## B3 BeS, phosphorus substitutional on sulfur
r2SCAN, against HSE06's band edges results
acceptor ionization energy ΔEA from the valence band edge: 1.61 eV
min(ET − EV, EC − ET) for the deepest defect level: 1.61 eV
peak position of the acceptor luminescence band: 1.95 eV
classical barrier for nonradiative carrier capture: 1.76 eV

## cesium zinc scandium selenide (CsZnScSe3) (space group Cmcm), arsenic substitutional on selenium
r2SCAN, against HSE06's band edges results
acceptor ionization energy ΔEA from the valence band edge: 0.70 eV
peak position of the acceptor luminescence band: 1.39 eV
classical barrier for nonradiative carrier capture: 0.88 eV

## Zr2O2SeS (space group P4/nmm), yttrium substitutional on zirconium
a hydrogen-like model (on r2SCAN+rVV10's band mass) results
remark: a hydrogen-like estimate
acceptor ionization energy ΔEA from the valence band edge: 0.02 eV
min(ET − EV, EC − ET) for the deepest defect level: 0.02 eV

## wurtzite BeSe (space group P63mc), arsenic substitutional on selenium
r2SCAN+rVV10, against HSE06's band edges results
acceptor ionization energy ΔEA from the valence band edge: 0.98 eV
min(ET − EV, EC − ET) for the deepest defect level: 0.98 eV
peak position of the acceptor luminescence band: 2.73 eV
classical barrier for nonradiative carrier capture: 4.84 eV